optB88-vdW gives WC-type niobium(III) nitride (under +2.4% shear between [11-20] and [0001]) (remark: without LO-TO splitting) a top optical phonon of 535 cm-1.

GGA-PBEsol gives ordered Sr2Ge0.5Sn0.5 [R-3m] (remark: without LO-TO splitting) a top optical phonon of 124 cm-1.

Experimentally, unstrained RuTi (B2, Pm-3m) has a band gap of 0 eV (a metal, no gap). PBEsol+DMFT predicts that B2 RuTi [Pm-3m] (-4.5% strain applied along the [111] axis) has a computed band gap of 0.0 eV.

HSE06+BSE gives CdCN2 (cadmium carbodiimide) [R-3m] a refractive index at 589 nm with excitons of 2.171.

r2SCAN+SOC gives ordered Ta0.5Nb0.5Co2Al3 [I4/mmm] (ε_biax = -0.5% in the (100) plane) a volume of 13 Å³/atom.

LDA gives SnSi9 [I-4] a volume of 21 Å³/atom.

r2SCAN+rVV10 gives NiCs2O2 [I4/mmm] a net moment of 0.4 μB/atom.

LDA (VWN) gives VSe2 (vanadium(IV) selenide) [P6_3/mmc] (in the VS2 lattice) a density of states within about 0.2 eV of the Fermi level of 0.994 states/eV per atom and a largest spin moment on one atom of 0.001 μB.